Computed values

low-density amorphous structure of InGaZnO4 at 5.53 grams per cubic centimetre, Zn atom (bonded to 4 O; 2.56 Å from the defect) at an O vacancy holding two H (charge 0; as two H on metals; the missing O was bonded to 1 Ga and 2 Zn; nearest metals Zn at 1.7 Å, Ga at 2.2 Å, Zn at 2.6 Å, Zn at 3.3 Å and Ga at 3.7 Å) by DFT-r2SCAN (remark: such values missed their lab check; a learned potential made the glass; includes a lasting rearrangement of the glass) → quadrupole coupling C_Q of ⁶⁷Zn -30.6 MHz, field-gradient asymmetry η 0.40